[r2SCAN] Hf2Nb2TiC5 [R3m], tantalum-on-titanium substitution (TaTi), site fraction 1/4: substitution energy = 0.2 eV
[r2SCAN+rVV10] W13Cr3 [Amm2], hafnium-on-tungsten substitution (HfW) (site 2 of 7), site fraction 1/26: substitution energy = 0.0 eV
[LDA] CoRe2O8 [P-3m1], two-dimensional structure, 2L: magnetization M = 0.3 μ_B/atom
[r2SCAN] HfAuAg [P4/nmm], neutral silver vacancy (VAg), pure-element reservoirs, 24-atom supercell: defect formation enthalpy ΔHf = 0.8 eV
[HSE06] La4Y4Sc [I4/mmm] (remark: doubtful: it includes the strain energy of another functional's geometry): formation energy = 0.1 eV per atom
[PBEsol] (100)-oriented PrSF surface [P4/nmm], 3.9 Å slab: magnetization M = 0.7 μ_B/atom
[HSE06] Ge5SiC2 [Pm]: computed bandgap energy = 0.0 eV
[LDA] burnt lime, ruthenium-on-calcium substitution (RuCa), site fraction 1/16: computed gap between the highest occupied and lowest unoccupied levels = 1.429 eV